formula  case  functional  remark  electronic reaction energy [eV]  reaction free energy with each gas at 1 bar (200 °C) [eV]  reaction free energy with each gas at 1 bar (300 °C) [eV]  reaction free energy with each gas at 1 bar (400 °C) [eV]
the reaction Ru(PhEt)(chd)(g) + 35/4 O2(g) → Ru(s) + C6H6(g) + 8 CO2(g) + 9/2 H2(g) + 3/2 H2O(g)  PhEt: ethylbenzene, chd: 1,3-cyclohexadiene  RPBE//rev-vdW-DF2  this method missed its lab check, putting depositions too far uphill  -35.03  -38.72  -39.35  -40.00